Simulation summary

r2SCAN+D3(BJ) predicts that ordered WReS$_{3.5}$Se$_{0.5}$ (P3m1) has an electronic density of states near the Fermi level (within about 0.4 eV) of 0.461 states/eV per atom.
r2SCAN+D3(BJ) gives TeAsCl (P3m1) a min. optical phonon freq. at Γ (imag. as negative) of 89.81 cm-1.